Calculated properties

β-Si3N4(0001) with 6.0 Cl and 6.0 NH per nm², (dimethylamino)trimethylsilane adsorbed, 1.50 nm² cell by optB88-vdW//r2SCAN+rVV10 (remark: not checked against measurements) => molecular adsorption energy (negative if bound) -0.57 eV
amorphous SiO2 with 4.1 OH/nm², bis(cyclopentadienyl)dimethylhafnium adsorbed on a full inhibitor layer of (dimethylamino)trimethylsilane (bound by SiMe3(NMe2) + H* → SiC3H9* + C2H7N; 2.8 per nm²), less one molecule per cell,, 1.45 nm² supercell by r2SCAN+rVV10 (remark: not checked against measurements; one patch of a glass that a learned potential made; the slab has a lower form) => molecular adsorption energy (negative if bound) -0.78 eV